r2SCAN meta-GGA run on Gd2S3-type yttria finished: mass per unit volume = 5.855 g/cm^3, mean nearest-neighbour (NN) spacing = 2.266 angstrom, cell length a = 5.977 angstrom, lattice parameter b = 3.316 angstrom, lattice parameter c = 12.93 angstrom, minimum nearest-neighbour distance for Y = 2.226 angstrom [experiment: Y2O3 (cubic, Ia-3): density 5.03 g/cm³ (theoretical density)]
MACE-MPA-0+D3(BJ) (machine-learned potential) run on C12H10Br2ZnN2O4 in P-1 finished: wavenumber of the lowest-lying optical phonon at the Brillouin zone centre (negative if imaginary) = 21.22 1/cm
OFR2 run on Pd2AuAgSn4 in P-3m1, +1% uniaxial strain along [0001] finished: DOS within ~0.2 eV of EF = 0.359 states/eV per atom, stress along the uniaxial loading direction (positive for tension) = 0.884 GPa
HSE06 hybrid DFT run on scandium indium gallium nitride (Sc₂InGaN₄) in #46 finished: mass per unit volume = 4.931 g/cm^3, mean nearest-neighbour (NN) spacing = 2.034 angstrom, cell length a = 6.768 angstrom, lattice parameter b = 6.788 angstrom, lattice parameter c = 9.689 angstrom
B1WC run on Ge2SSeTe2 in P2, on the lattice of Sn2SSeTe2 finished: theoretical band gap = 1.22 eV
HLE17 run on ZrIrCuAl intermetallic in #216 finished: DOS within ~0.4 eV of EF = 0.687 states/eV per atom
DFT (PBEsol) run on AlBiO3 in P-3m1 finished: electron effective mass = 0.37 m0
N12 run on W₂Mo₄AlGa intermetallic in #2, P1̄ configuration (remark: doubtful: it includes the strain energy of another functional's geometry) finished: formation energy from the elements = -0.20 eV/atom